DFT results

According to HSE06 on r²SCAN geometries, an O atom (bonded to 2 Ga and 1 Zn; 3.41 Å from the defect) at interstitial H (charge -1; as H on metal; nearest metals Zn at 1.7 Å, Zn at 1.7 Å, Ga at 2.5 Å, Ga at 3.1 Å and Ga at 3.3 Å) in amorphous Ga-Zn oxide (Ga:Zn = 2:1) (remark: such values missed their lab check; a learned potential made the glass; usually not the lowest form at this charge; includes a lasting rearrangement of the glass) has a quadrupole coupling C_Q of ¹⁷O of 5.64 MHz.

According to LAK on r²SCAN geometries, an O atom (bonded to 2 In and 2 Ga; 2.91 Å from the defect) at an O vacancy holding two H (charge 0; as two H on metals; the missing O was bonded to 1 In and 2 Ga; nearest metals Ga at 1.9 Å, Ga at 2.0 Å, In at 2.5 Å, In at 3.1 Å and In at 3.3 Å) in indium gallium oxide (amorphous, 2 In per 1 Ga) (remark: such values missed their lab check; a learned potential made the glass) has a quadrupole coupling C_Q of ¹⁷O of 1.19 MHz.

According to HSE06 on r²SCAN geometries, an O atom (bonded to 3 Ga; 3.68 Å from the defect) at an O vacancy (charge +2; the missing O was bonded to 1 In and 2 Ga; nearest metals Ga at 2.2 Å, Ga at 2.4 Å, Ga at 2.8 Å, Ga at 2.8 Å and In at 2.9 Å) in amorphous In-Ga oxide (In:Ga = 1:5) (remark: such values missed their lab check; a learned potential made the glass) has a quadrupole coupling C_Q of ¹⁷O of 5.28 MHz.

At the HSE06 on r²SCAN geometries level, an O atom (bonded to 4 In; 3.80 Å from the defect) at an O vacancy holding one H (charge -1; as H on metal; the missing O was bonded to 2 In and 2 Zn; nearest metals Zn at 1.8 Å, In at 1.8 Å, Zn at 2.3 Å, In at 2.3 Å and Zn at 3.3 Å) in indium zinc oxide (amorphous, 2 In per 1 Zn) (remark: such values missed their lab check; a learned potential made the glass; the structure isn't a minimum in HSE06; it may ionize in a larger cell; metals trap two of the electrons, and in HSE06 such forms are almost never as stable as charge +1) shows a quadrupole coupling C_Q of ¹⁷O of -1.68 MHz.

According to HSE06 on r²SCAN geometries, an O atom (bonded to 2 Ga and 2 Zn; 3.61 Å from the defect) at interstitial H (charge +1; as a hydroxyl; nearest metals Ga at 2.4 Å, Zn at 2.6 Å, Zn at 2.6 Å, Ga at 2.6 Å and Zn at 2.7 Å) in amorphous Ga-Zn oxide (Ga:Zn = 1:1) (remark: such values missed their lab check; a learned potential made the glass) has a quadrupole coupling C_Q of ¹⁷O of 4.89 MHz.

At the LAK on r²SCAN geometries level, an O atom (bonded to 3 In; 3.30 Å from the defect) at an O vacancy holding one H (charge +1; as H on metal; the missing O was bonded to 4 In; nearest metals In at 2.3 Å, In at 2.4 Å, In at 2.5 Å, In at 2.6 Å and In at 3.5 Å) in amorphous In2O3 (remark: such values missed their lab check; a learned potential made the glass) shows a quadrupole coupling C_Q of ¹⁷O of 4.92 MHz.

According to DFT (r2SCAN), an O atom (bonded to 1 In, 1 Ga and 2 Zn; 3.90 Å from the defect) at interstitial H (charge -1; as a hydroxyl; nearest metals Ga at 2.6 Å, Ga at 2.6 Å, Ga at 2.8 Å, Ga at 3.4 Å and Zn at 3.4 Å) in a-InGaZnO (In:Ga:Zn = 2:3:1) (remark: such values missed their lab check; a learned potential made the glass; it may ionize in a larger cell; metals trap two of the electrons, and in HSE06 such forms are almost never as stable as charge +1) has a quadrupole coupling C_Q of ¹⁷O of -1.07 MHz and a field-gradient asymmetry η of 0.59.

According to LAK on r²SCAN geometries, an O atom (bonded to 3 Ga; 2.97 Å from the defect) at an O vacancy (charge 0; the missing O was bonded to 2 Ga and 1 Zn; nearest metals Ga at 1.4 Å, Ga at 1.6 Å, Zn at 2.3 Å, Ga at 2.8 Å and Ga at 3.2 Å) in amorphous Ga-Zn oxide (Ga:Zn = 5:1) (remark: such values missed their lab check; a learned potential made the glass) has a quadrupole coupling C_Q of ¹⁷O of 4.58 MHz.

At the LAK on r²SCAN geometries level, an O atom (neighbours Zn at 1.89 Å (which has 4 O), Zn at 1.96 Å (4 O), In at 2.14 Å (5 O); 2.31 Å from the defect) at an O vacancy (charge +2; the missing O was bonded to 2 In and 2 Zn; nearest metals Zn at 2.3 Å, In at 2.3 Å, In at 2.3 Å, Zn at 2.8 Å and Zn at 3.2 Å) in a-InGaZnO (In:Ga:Zn = 1:1:2) (remark: such values missed their lab check; a learned potential made the glass) shows a quadrupole coupling C_Q of ¹⁷O of 3.18 MHz and a field-gradient asymmetry η of 0.27.

According to HSE06 on r²SCAN geometries, an O atom (bonded to 1 In, 1 Ga and 2 Zn; 2.82 Å from the defect) at an O vacancy with one H 2.0 Å away (charge -1; as H on metal; the missing O was bonded to 1 In, 1 Ga and 1 Zn; the metals nearest to the vacant site are Zn at 1.6 Å, Ga at 1.7 Å, In at 2.3 Å, Zn at 3.4 Å and In at 3.4 Å) in a-InGaZnO (In:Ga:Zn = 5:1:6) (remark: such values missed their lab check; a learned potential made the glass; it may ionize in a larger cell; metals trap two of the electrons, and in HSE06 such forms are almost never as stable as charge +1) has a quadrupole coupling C_Q of ¹⁷O of 2.29 MHz.

According to LAK on r²SCAN geometries, an O atom (bonded to 3 In and 1 Ga; 2.47 Å from the defect) at an O vacancy (charge 0; the missing O was bonded to 4 In; nearest metals In at 1.8 Å, In at 2.0 Å, In at 2.4 Å, In at 2.7 Å and In at 3.6 Å) in a-InGaZnO (In:Ga:Zn = 4:1:1) (remark: such values missed their lab check; a learned potential made the glass; it may ionize in a larger cell) has a quadrupole coupling C_Q of ¹⁷O of -1.83 MHz.

According to HSE06 on r²SCAN geometries, an O atom (bonded to 2 In and 2 Zn; 3.46 Å from the defect) at an O vacancy (charge +2; the missing O was bonded to 5 Zn; nearest metals Zn at 2.0 Å, Zn at 2.1 Å, Zn at 2.1 Å, Zn at 2.5 Å and Zn at 2.5 Å) in indium zinc oxide (amorphous, 1 In per 2 Zn) (remark: such values missed their lab check; a learned potential made the glass; includes a lasting rearrangement of the glass; the sign means little, as η is near 1) has a quadrupole coupling C_Q of ¹⁷O of -2.02 MHz.

According to HSE06 on r²SCAN geometries, an O atom (bonded to 1 In, 1 Ga and 2 Zn; 3.69 Å from the defect) at interstitial H (charge +1; as a hydroxyl; nearest metals Ga at 2.5 Å, Ga at 2.5 Å, In at 2.8 Å, In at 2.8 Å and Ga at 3.2 Å) in amorphous InGaZnO4 (remark: such values missed their lab check; a learned potential made the glass; includes a lasting rearrangement of the glass) has a quadrupole coupling C_Q of ¹⁷O of 2.35 MHz.

According to DFT (r2SCAN), an O atom (bonded to 1 In, 1 Ga and 2 Zn at 1.92 to 2.15 Å) in amorphous In-Ga-Zn oxide (In:Ga:Zn = 1:2:1) (defect-free, quenched sample 6) (remark: such values missed their lab check; a learned potential made the glass; the sign means little, as η is near 1) has a quadrupole coupling C_Q of ¹⁷O of 2.86 MHz and a field-gradient asymmetry η of 0.94.

At the HSE06 on r²SCAN geometries level, an O atom (bonded to 4 Zn; 3.14 Å from the defect) at an O vacancy (charge 0; the missing O was bonded to 1 Ga and 3 Zn; nearest metals Ga at 1.5 Å, Zn at 1.6 Å, Zn at 2.7 Å, Zn at 2.8 Å and Zn at 3.1 Å) in gallium zinc oxide (amorphous, 1 Ga per 5 Zn) (remark: such values missed their lab check; a learned potential made the glass) shows a quadrupole coupling C_Q of ¹⁷O of -1.60 MHz.

At the HSE06 on r²SCAN geometries level, an O atom (bonded to 2 In and 2 Zn; 2.86 Å from the defect) at an O vacancy (charge +2; the missing O was bonded to 4 Zn; nearest metals Zn at 2.2 Å, Zn at 2.2 Å, Zn at 2.3 Å, Zn at 2.6 Å and In at 2.9 Å) in indium zinc oxide (amorphous, 1 In per 5 Zn) (remark: such values missed their lab check; a learned potential made the glass) shows a quadrupole coupling C_Q of ¹⁷O of 4.11 MHz.

According to HSE06 on r²SCAN geometries, an O atom (bonded to 1 In and 3 Zn at 1.98 to 2.06 Å) in indium zinc oxide (amorphous, 1 In per 3 Zn) (sample 7, generated by quenching, no defect introduced) (remark: such values missed their lab check; a learned potential made the glass; the sign means little, as η is near 1) has a quadrupole coupling C_Q of ¹⁷O of 1.44 MHz.

At the DFT (r2SCAN) level, an O atom (bonded to 2 Ga and 2 Zn at 1.91 to 2.07 Å) in amorphous In-Ga-Zn oxide (In:Ga:Zn = 1:4:1) (defect-free, quenched sample 5) (remark: such values missed their lab check; a learned potential made the glass) shows a quadrupole coupling C_Q of ¹⁷O of 4.26 MHz and a field-gradient asymmetry η of 0.48.

According to LAK on r²SCAN geometries, an O atom (bonded to 3 In; to 4 In without the defect; 3.99 Å from the defect) at interstitial H (charge -1; as a hydroxyl; nearest metals In at 2.5 Å, In at 2.5 Å, In at 2.6 Å, In at 2.8 Å and In at 3.2 Å) in indium gallium oxide (amorphous, 3 In per 1 Ga) (remark: such values missed their lab check; a learned potential made the glass; metals trap two of the electrons, and in HSE06 such forms are almost never as stable as charge +1; includes a lasting rearrangement of the glass) has a quadrupole coupling C_Q of ¹⁷O of -1.86 MHz.

At the LAK on r²SCAN geometries level, an O atom (bonded to 3 In; 3.77 Å from the defect) at an O vacancy (charge 0; the missing O was bonded to 3 In; nearest metals In at 1.8 Å, In at 1.9 Å, In at 2.4 Å, Zn at 3.0 Å and In at 3.8 Å) in amorphous In-Zn oxide (In:Zn = 5:1) (remark: such values missed their lab check; a learned potential made the glass) shows a quadrupole coupling C_Q of ¹⁷O of 3.95 MHz.

According to HSE06 on r²SCAN geometries, an O atom (bonded to 4 In; 3.01 Å from the defect) at an O vacancy with one H 4.6 Å away (charge -1; as H on metal; the missing O was bonded to 3 In and 1 Zn; the metals nearest to the vacant site are In at 1.7 Å, In at 2.3 Å, In at 2.5 Å, In at 2.5 Å and Zn at 3.5 Å) in indium zinc oxide (amorphous, 1 In per 1 Zn) (remark: such values missed their lab check; a learned potential made the glass; it may ionize in a larger cell; metals trap two of the electrons, and in HSE06 such forms are almost never as stable as charge +1) has a quadrupole coupling C_Q of ¹⁷O of 1.79 MHz.

According to DFT (r2SCAN), an O atom (bonded to 3 In at 2.13 to 2.16 Å) in indium gallium oxide (amorphous, 1 In per 1 Ga) (sample 5, generated by quenching, no defect introduced) (remark: such values missed their lab check; a learned potential made the glass) has a quadrupole coupling C_Q of ¹⁷O of 2.57 MHz and a field-gradient asymmetry η of 0.66.

According to DFT (r2SCAN), an O atom (bonded to 2 In and 1 Zn; 3.75 Å from the defect) at an O vacancy holding two H (charge 0; as two H on metals; the missing O was bonded to 2 In and 2 Zn; nearest metals In at 2.2 Å, In at 2.2 Å, Zn at 2.4 Å, Zn at 3.1 Å and Zn at 3.1 Å) in a-InGaZnO (In:Ga:Zn = 2:1:3) (remark: such values missed their lab check; a learned potential made the glass) has a quadrupole coupling C_Q of ¹⁷O of 4.95 MHz and a field-gradient asymmetry η of 0.23.

According to HSE06 on r²SCAN geometries, an O atom (bonded to 2 In and 2 Ga; 2.43 Å from the defect) at an O vacancy holding two H (charge +2; as one H on metal and a hydroxyl; the missing O was bonded to 2 In and 2 Ga; nearest metals Ga at 1.7 Å, In at 2.3 Å, In at 2.4 Å, Ga at 2.6 Å and In at 3.5 Å) in a-InGaZnO (In:Ga:Zn = 3:2:1) (remark: such values missed their lab check; a learned potential made the glass) has a quadrupole coupling C_Q of ¹⁷O of -2.17 MHz.